At the transition-state theory on rev-vdW-DF2//r2SCAN+rVV10 level, bis(ethylcyclopentadienyl)ruthenium adsorbed on a full inhibitor layer of butyl(dimethylamino)dimethylsilane (bound by SiMe2(nBu)(NMe2) → SiC8H20N* + ½ H2; 1.9 per nm²), less one molecule per cell, on clean ruthenium (0001) surface (1.57 nm² cell, gas at 10 Pa) (remark: not checked against measurements; the inhibitors move aside, over an unknown barrier; with estimated vibrations) shows a log10 of the equilibrium fractional coverage of the molecular (non-dissociated) precursor state at 250 °C, ignoring its reactions of -5.4.